Computed values

With HSE06, we obtain for the (010) surface of Mg2Zn2S3Te (Cm) (8.0 Å film) an ionization potential of 6.6 eV.

Calculations on a neutral Ga interstitial in Ce2NiGa10 (I4/mmm) (26-atom cell) with r2SCAN (remark: doubtful: the cells may be in different spin or electronic states, so their differences needn't come from the stated change) yield a density of states within about 0.4 eV of the Fermi level of 0.487 states/eV per atom, a spin polarisation near the Fermi level of 38.88 %, a net spin moment of the cell of 4.582 μB and a largest spin moment on one atom of 1.042 μB.

Calculations on a neutral missing N atom in GaBNP (Pmc21) (32-atom cell, from the pure elements) with r²SCAN+D3(BJ) (remark: doubtful: it includes the strain energy of another functional's geometry) yield a formation energy of 2.8 eV.

With PBEsol, we obtain for Ta on the Ti site in SnB2TiO6 (R-3) (1 in 4) a net spin moment of the cell of 1 μB and a largest spin moment on one atom of 0.250 μB.